Simulation summary

formula  symmetry  case  theory  remark  principal component of A(¹⁷O) with the smallest absolute value [MHz]  oxygen-17 hyperfine interaction tensor eigenvalue with the middle absolute value [MHz]  ¹⁷O HFC principal value A_ii (greatest in magnitude) [MHz]  core spin-polarisation contribution to A_iso(¹⁷O) [MHz]
baddeleyite (ZrO2)  -  Ag_Zr, charge 0, spin 1/2, about C1 symmetry, nucleus: O with 2 Zr at 2.08 to 2.12 Å and 1 O at 2.36 Å, with the most spin  HSE06 hybrid DFT  a lower, rearranged state exists  73.4  75.6  -282  102
monoclinic HfO2  P21/c  N on O's site next to Y on Hf's site, charge +3, spin 1/2, on the O site with 3 Hf at a mean 2.08 Å, about C1 symmetry, nucleus: O with 1 N at 1.36 Å and 3 Hf at 2.26 to 2.36 Å, 1.36 Å from the atom with the most spin  HSE06 hybrid DFT  -  6.97  9.38  -57.5  15.6